Simulation summary

## the reaction CH3CH2I* → CH2CH2I* + H* on Ru(0001) precovered with 9.8 CO per nm², 1.02 nm² cell
RPBE//rev-vdW-DF2 results
remark: not checked against measurements; an adsorbed state may be short-lived
surface reaction energy ΔE, each adsorbate in its own cell: 1.43 eV

## DD process e⁻ + Pt(CO)2(THF) → Pt(CO)2⁻ + THF⁺ + e⁻ in the gas phase, thf: tetrahydrofuran
ωB97M-V//ωB97X-D3(BJ) results
remark: not checked against measurements
Eth (thermochemical, 0 K): 8.68 eV

## a-Ga-Zn-O (cation ratio Ga:Zn = 5:1), Ga atom (with a share of the trapped electrons; neighbours O at 1.86, 1.86 and 1.91 Å; nearest metal Ga at 2.40 Å; 1.43 Å from the defect) at an O vacancy (charge 0; the missing O was bonded to 3 Ga; nearest metals Ga at 1.4 Å, Ga at 1.6 Å, Ga at 2.6 Å, Ga at 3.3 Å and Ga at 3.3 Å)
LAK on r2SCAN geometries results
remark: such values missed their lab check; a learned potential made the glass; includes a lasting rearrangement of the glass
⁷¹Ga NMR quadrupolar coupling parameter C_Q: -26.5 MHz
electric-field-gradient (EFG) asymmetry η: 0.71

## the transition state of the gas-phase silylation WH2Cp2 + Si2Cl6 → WH(SiCl3)Cp2 + SiHCl3, singlet path
ωB97X-D3(BJ) results
forming Si–H bond length: 2.18 Å
Mayer bond order (MBO) of the Si–H bond being formed: 0.20

## hydroxylated β-Ga2O3(010), with 5.8 terminal OH and 5.8 bridging OH per nm², O atom (in C4H13N2OSn; bonded to H and Sn, and to Ga of the surface) of the adsorbed product of the step O-Sn(NMe2)3* + H2O → O-Sn(NMe2)2(OH)* + HNMe2 (earlier: Sn(NMe2)4 binds at O-H and loses NMe2 as HNMe2), coverage 0.73 per nm²
r2SCAN ΔSCF on r2SCAN+rVV10 geometries results
remark: not checked against measurements; the product may have lower forms
O 1s chemical shift referenced to the oxygen atom bonded to 2 H in the free H2O molecule: -3.16 eV
initial-state contribution to the O 1s core-level shift relative to O bonded to 2 H in gas-phase H2O: 0.17 eV
final-state relaxation contribution to the O 1s chemical shift from oxygen bonded to 2 hydrogen atoms in the free H2O molecule: -3.33 eV

## Si–O bond hydrolysis of Si(OH)3-OH in water, 4 additional explicit water molecules, pure water, associative mechanism
LC-ωPBE-D3(BJ)/SMD//B3LYP-D4 results
remark: this method missed its lab check; the change with temperature is unreliable
base-10 logarithm of the per-bond Eyring rate (s⁻¹) in neat water at 80 °C: -1.7
base-10 logarithm of the per-bond Eyring rate (s⁻¹) in neat water at 160 °C: -1.0

## tetragonal GeO2, Ir(Ge), charge state -1
r²SCAN results
remark: such values missed their lab check
initial-state ΔEB(O 1s) w.r.t. perfect crystal (avg. of 4 atoms at r = 2.0 Å from defect center, lower-valued of 2 site types at this r): -0.63 eV
initial-state O 1s core-level binding energy shift relative to the pristine crystal, averaged over 2 atoms at 2.0 Å from the defect center (higher value of 2 inequivalent site types at that distance): -0.39 eV
initial-state Ge 2p BE shift vs. the perfect crystal (avg. of 2 atoms, 2.9 Å from defect center): -0.57 eV
initial-state O 1s BE shift vs. the perfect crystal (avg. of 4 atoms, 3.3 Å from defect center): -0.26 eV
initial-state Ge 2p BE shift vs. the perfect crystal (avg. of 3 atoms, 3.4 Å from defect center): -0.36 eV

## Ta(NMe2)5 adsorbed on fluorinated rutile TiO2(110), with 5.2 terminal F and 5.2 bridging F per nm², molecular adsorption, coverage 0.87 nm⁻²
r2SCAN+rVV10 results
remark: not checked against measurements; the gap nearly closes, so it's sensitive to the cell and method; depends on the slab's thickness; the surface is metastable, as it has a lower form; at best metastable, as a reacted form is lower in r2SCAN+rVV10
energy of adsorption, negative when adsorption is favorable: -1.68 eV

## HfF4(H2O)4(aq) + F⁻ = HfF5(H2O)2⁻ + 2 H2O
r2SCAN-D4/SMD//B3LYP-D4 with no outer waters results
remark: the same calculation in ωB97M-V/SMD missed its lab check; the method's mean absolute error on like measurements is 10.1 log units
log₁₀ K_bind (25 °C): 20.6

## V_Ga near the interface of Al2O3 on Ga-terminated GaAs(001), d = 3.2 Å from interface 1 on the GaAs side, upper GaAs (001) face with cation termination contacting Al2O3, 4×As coordination
HISS results
remark: one site in one model; shallow levels aren't counted; includes a wider rearrangement of the stack; the defect moves or rebonds away from this site
stable defect charge at EF − EV = 0, with EV that of GaAs: 3 e
q (EF at GaAs CBM): -3 e

## non-polar orthorhombic (Pbcn) HfO2 with S on 6.25% of the anion sites, Hf32O60S4 supercell, cell shape and volume relaxed to zero stress
HSE06 on r2SCAN+rVV10 geometries results
remark: not checked against measurements
E_HOMO − E_HOMO(polar Pca2_1 phase), anion-aligned: -0.47 eV
lowest unoccupied level relative to that of the polar Pca21 phase, aligned at the anions: 0.23 eV

## normal Si–N bond at the polar-face nitrided SiO2/4H-SiC interfaces, 1.6 Å into the amorphous SiO2 from interface 1, the Si face, (0001), of 4H-SiC against nitrided SiO2, total charge 0, reaction: Si-N + H2O → Si-OH + H-N
r²SCAN results
remark: one path at one site in one model; may include a change elsewhere in the stack; not checked against measurements
forward activation energy: 1.33 eV
backward barrier: 0.97 eV
reaction energy, ΔE: 0.37 eV

## interstitially incorporated Ga in amorphous Al3O3N, charge q = +1, EF − E_VBM = Eg/2, mean of the per-cell minimum-energy sites
r²SCAN results
remark: not checked against measurements; a learned potential made the glass
heat of solution relative to bulk Ga: 1.39 eV
dissolution energy with respect to a free Ga atom: -1.45 eV

## Mo48Si12N40 in amorphous form, rapidly cooled from the liquid state
GGA-PBEsol results
remark: a learned potential made the glass
g(EF): 0.47 states/(eV atom)

## alpha-Al2O3, Au(Al), charge -1, spin 1/2, about C1 symmetry, nucleus: O with 3 Al at 1.82 to 1.95 Å and 1 Au at 2.28 Å, 2.28 Å from the atom with the most spin
r2SCAN on HSE06 geometries results
remark: in a test radical the isotropic part was over 25% off the all-electron value
a_iso(¹⁷O): -51.8 MHz
anisotropic part b of the ¹⁷O hyperfine interaction (A∥ = a_iso + 2b): -17.3 MHz

## initially bare NiSi(010), in the setting Pnma, whose b is the shortest axis, after adsorbing 3.5 O per nm², removal of one surface atom as NiO(g), 1.13 nm² cell
rev-vdW-DF2//r2SCAN+rVV10 results
remark: not checked against measurements; a rebuilt layer, which a real surface needn't reach; an upper bound; the starting surface has a lower form
lowest removal energy found among the sites, with any ligands supplied by the surface: 7.86 eV